r2SCAN+rVV10+SOC predicts that the (100) surface of CaAgCuSi2 in I-4m2 (8.2 Å film) has a DOS within ~0.2 eV of EF of 0.324 states/eV per atom.
HSEsol predicts that MgY₃Pd₂CuAl₂ in Amm2 has a DOS within ~0.2 eV of EF of 0.493 states/eV per atom.
r²SCAN predicts that the (11-20) surface of ScAgGa in P63/mmc (4.4 Å film) has a DOS within ~0.2 eV of EF of 0.741 states/eV per atom.
HSE12 gives a (110)-oriented surface of WCr in Pm3̄m (4.2 Å thick film) a DOS within ~0.2 eV of EF of 0.726 states/eV per atom.
GGA-PBEsol gives HfAgCuIn in F4̄3m a DOS within ~0.2 eV of EF of 0.341 states/eV per atom, an average vF of 7.116 10⁵ m/s, a VRH shear modulus G of 37.51 GPa, an aggregate Young's modulus Y (VRH) of 102.7 GPa, a C11 of 150.6 GPa and a C12 of 119.9 GPa.
SG4 gives NiNb₂S₄Se₂ in C2/m a DOS within ~0.2 eV of EF of 0.199 states/eV per atom.
HSE predicts that a (112̄0)-oriented surface of Ni₆In₂SnSb in P6̄m2 (8.3 Å thick film) has a DOS within ~0.2 eV of EF of 0.402 states/eV per atom.
DFT-LDA predicts that the (110) surface of CaAuBi in F-43m (9.7 Å film) has a DOS within ~0.2 eV of EF of 0.104 states/eV per atom.
r²SCAN gives In₃PAs₂ in P3̄m1 (remark: doubtful) a DOS within ~0.2 eV of EF of 0.481 states/eV per atom.
GGA-PBEsol gives a (100) film of V3C (about 8 Å thick) a DOS within ~0.2 eV of EF of 0.949 states/eV per atom, a spin polarization ratio near the Fermi energy of -26.61 % and a largest on-site spin moment of 0.708 μB.
r²SCAN predicts that a slab cut parallel to the (101̄0) plane of Ti₆CuTe₂ (approximately 12 Å thick, indexed in the ordered unit cell, with V on the outermost Ti sites) has a DOS within ~0.2 eV of EF of 0.596 states/eV per atom, a spin polarization ratio near the Fermi energy of -6.38 % and a largest on-site spin moment of 2.220 μB.
r²SCAN predicts that Ag₂AsS₃ in Imm2 (remark: doubtful) has a DOS within ~0.2 eV of EF of 0.362 states/eV per atom.
r²SCAN gives a (100)-oriented surface of CaCo₂Si₂ in I4/mmm (7.7 Å thick film) a DOS within ~0.2 eV of EF of 0.584 states/eV per atom.
r²SCAN gives a (001)-oriented surface of NbRuP in Pnma (14.3 Å thick film) a DOS within ~0.2 eV of EF of 0.524 states/eV per atom.
r2SCAN-L predicts that PdPtGe in I4̄m2 has a DOS within ~0.2 eV of EF of 0.288 states/eV per atom and an average vF of 9.481 10⁵ m/s.
DFT-LDA predicts that a (110)-oriented surface of Hf₂RuZn in P4/mmm (13.6 Å thick film) has a DOS within ~0.2 eV of EF of 0.530 states/eV per atom.
GGA-PBEsol gives Zr₄RuAlC₂ in P6̄m2 a DOS within ~0.2 eV of EF of 0.616 states/eV per atom, a VRH shear modulus G of 85.48 GPa, an aggregate Young's modulus Y (VRH) of 216.3 GPa, a C11 of 276.0 GPa, a C12 of 76.53 GPa and a C13 of 104.2 GPa.
r²SCAN predicts that half-Heusler TmPtSb has a DOS within ~0.2 eV of EF of 2.922 states/eV per atom, an average vF of 0.646 10⁵ m/s, a spin polarization ratio near the Fermi energy of -92.58 % and a largest on-site spin moment of 1.714 μB.
HSE gives a (110)-oriented surface of Y₅Ru₄Ni in P4/mmm (7.1 Å thick film) a DOS within ~0.2 eV of EF of 0.695 states/eV per atom.
v2-sregTM predicts that AuSn₄Sb₂ in C2/m has a DOS within ~0.2 eV of EF of 0.392 states/eV per atom.
HSE predicts that UBN in Cmcm has a DOS within ~0.2 eV of EF of 0.523 states/eV per atom.
HSE12s gives a (100) film of MnAu3 (about 8 Å thick, with Pd for the outermost Au) a DOS within ~0.2 eV of EF of 0.276 states/eV per atom, a spin polarization ratio near the Fermi energy of -7.31 % and a largest on-site spin moment of 4.696 μB.
HSE gives a slab cut parallel to the (110) plane of Zr₃Fe₂Cu (around 9 angstroms thick, outermost copper swapped out for gold) a DOS within ~0.2 eV of EF of 0.520 states/eV per atom.
r²SCAN predicts that a (112̄0)-oriented surface of Hf₂WTiC₄ in R3m (4.7 Å thick film) has a DOS within ~0.2 eV of EF of 0.422 states/eV per atom.